Q: What does mTASK give for barium boride [Pm-3m] (r²SCAN-relaxed geometry)?
A: The theoretical direct gap E_g^dir is 0.32 eV.